Computed values

bare Ru(0001) versus methylated amorphous SiO2 (a model of SiOCH), with 2.8 Si-CH3 and 1.4 OH per nm², initial uptake of (ethylcyclopentadienyl)(pyrrolyl)ruthenium after the inhibitor (dimethylamino)trimethylsilane (100 Pa; a full layer wherever it stays), precursor at 10 Pa by transition-state theory on r2SCAN+rVV10 (no better than guessing on published processes) (remark: this method missed its lab check on sticking probabilities; first steps on ideal surfaces, not a film's selectivity; one patch of a glass that a learned potential made; the limits are for a further step that takes 1 s or no time; the slab may have a lower form; this approach missed its lab check on selectivity; uptake on Ru(0001) is rough; uptake on SiOCH is rough) → minimum log10 ratio of the uptake rate on Ru(0001) to that on SiOCH at 150 °C 10.6, minimum log10 ratio of the uptake rate on Ru(0001) to that on SiOCH at 250 °C 7.6, minimum log10 ratio of the uptake rate on Ru(0001) to that on SiOCH at 350 °C 5.5, log10(uptake rate on Ru(0001) / uptake rate on SiOCH) at 150 °C, upper limit 16.3, log10(uptake rate on Ru(0001) / uptake rate on SiOCH) at 250 °C, upper limit 12.1, log10(uptake rate on Ru(0001) / uptake rate on SiOCH) at 350 °C, upper limit 9.4